Simulation summary

Compound & Space group & System & Method & Result \\
\hline
tantalum disulfide & - & freestanding sheet, biaxial strain ε∥ = +0.75% & DFT-PBEsol & average nearest-neighbor distance ⟨dNN⟩ 2.465 Å; thickness d from the bottommost to the topmost atom 3.052 Å; minimum distance from Ta to its nearest neighbors 2.465 Å; first-shell Ta bond distance (max.) 2.465 Å \\
Al2InSb4Sc & Pmm2 & in the InGaAl2Sb4 lattice & revPBE & theoretical VBM–CBM gap 0.83 eV \\
CoMnNi3Pd3 & P-4m2 & - & DFT-PBE & a 3.728 Å; unit cell dimension c 7.526 Å; calculated density 9.669 g/cm³; average nearest-neighbor distance ⟨dNN⟩ 2.574 Å; minimum distance from Pd to its nearest neighbors 2.572 Å; first-shell Pd bond distance (max.) 2.759 Å \\
GaTiTaO6 & P42nm & - & DFT-PBE & directionally averaged hole effective mass (harmonic mean) 1.904 m_0 \\
AsBaNi2P & I4mm & ε_biax = +0.5% in the (001) plane & DFT-PBEsol & strain energy Es 0.168 meV per atom; ⟨σ∥⟩ (tension positive) 0.451 GPa \\
HfO5W & Pmm2 & ε_biax = -1% in the (001) plane & DFT-r2SCAN & electron effective mass 1.00 m_0 \\
KO3RbV & Cmcm & - & PBE+U & a 6.403 Å; unit-cell parameter b 12.10 Å; unit cell dimension c 5.624 Å \\
CN2Nb2Ta & C2/m & at 12 gigapascals & DFT-PBEsol & theoretical VBM–CBM gap 0.00 eV \\